crystal & space group & system & lab value & method & remark & result \\
\hline
Ti$_{5}$Ga & #65 & - & - & vdW-DF3-opt1 & - & theoretical band gap 0.00 eV \\
Sc$_{5}$S$_{6}$ & #12 & - & - & PET-OMat-S (machine-learned potential) & - & shear modulus (Hill average) 52.65 GPa; Young's modulus (Hill average) 129.7 GPa; Poisson's ratio (Hill average) 0.232; longitudinal speed of sound in a polycrystal 6.762 km/s; transverse speed of sound in a polycrystal 3.997 km/s; elastic Debye temperature 493.1 K \\
BaSrHfS$_{4}$ & #65 & - & - & r2SCAN+SOC & doubtful & hole mass (harmonic mean over directions) 0.879 m_e \\
Mg6Te5Se & C2/m & - & - & TASK & doubtful & hole mass (harmonic mean over directions) 0.392 m_e \\
CaCuAl$_{4}$Ge$_{2}$ & #166 & - & - & r²SCAN & - & volume 19.2 Å³/atom \\
tin monoxide & #64 & at 4 GPa & - & r2SCAN+D3(BJ) & - & mean electron mass 0.26 m_e \\
CrSn$_{2}$ & #180 & -1.5% biaxial strain in the (0001) plane & - & HSE & - & net moment 1.15 μB/atom \\
Co3AgAu2Sb6 & R-3 & - & - & OFR2 & - & density of states within about 0.4 eV of the Fermi level 0.660 states/eV per atom \\
FeCoSi & #62 & +2.4% biaxial strain in the (010) plane, other dimensions held & - & r²SCAN & - & density of states within about 0.4 eV of the Fermi level 0.691 states/eV per atom; spin polarisation near the Fermi level -46.86 %; largest spin moment on one atom 2.437 μB \\
ZrTiTe$_{4}$ & #10 & -2% uniaxial strain along [001] & - & v2-sregTM & - & theoretical band gap 0.00 eV \\
MnAgCu$_{2}$ & #166 & - & - & SevenNet-l3i5 (machine-learned potential) & - & volume 14.2 Å³/atom \\
PuTl$_{3}$ & #221 & - & - & TM & - & net moment 0.00 μB/atom \\
CaSO & Imm2 & - & - & GGA-PBEsol & - & mean electron mass 0.47 m_e \\
Na2LaYSe4 & P2/m & - & - & GGA-PBEsol & - & energy of formation -1.71 eV/atom \\
Ru$_{4}$Rh$_{3}$Co & #6 & -0.8% biaxial strain in the (001) plane & - & GGA-PBEsol & - & volume 12.9 Å³/atom \\
AgAlSeSO$_{8}$ & #12 & C2/m order with 100% unlike pairs & - & MACE-MPA-0+D3(BJ) (machine-learned potential) & - & volume 13.0 Å³/atom \\
delafossite InAgO$_{2}$ & #166 & +1.12% shear strain between [1-100] and [11-20] & - & GGA-PBEsol & doubtful: the gap is so narrow that the bands may be inverted & mean electron mass 0.30 m_e \\
bismuth telluride & #42 & - & Bi2Te3 (R-3m): formation enthalpy -78.24 kJ/mol, or -0.1622 eV/atom (298 K) & RPA@r2SCAN & - & energy of formation -0.22 eV/atom \\
CrZnO$_{2}$ & #166 & - & - & PBEsol+DMFT & - & largest lasting moment of a d shell in the paramagnet 2.889 μB; largest instantaneous moment of a d shell 3.043 μB \\
GaB$_{4}$N$_{3}$P$_{2}$ & #160 & - & - & GGA-PBEsol & - & energy of formation -0.40 eV/atom \\
Ag$_{2}$ZnBr$_{2}$I$_{2}$ & #1 & - & - & GGA-PBEsol & - & static permittivity 6.8 \\
Ti$_{3}$VTe$_{6}$ & #148 & - & - & GGA-PBEsol & - & lowest optical phonon at the zone centre (negative if imaginary) 81.78 cm⁻¹ \\
FeIrPt6 & I4/mmm & +2% biaxial strain in the (001) plane & - & GGA-PBEsol & doubtful & magnetocrystalline anisotropy (positive for an easy axis) -0.429 meV/atom \\
V$_{4}$RhPt & #216 & +3.6% biaxial strain in the (001) plane & - & r²SCAN & - & volume 13.8 Å³/atom \\